WC run on Au in Fm-3m finished: bulk modulus B0 = 166 GPa [experiment: bulk modulus 171 GPa (isothermal)]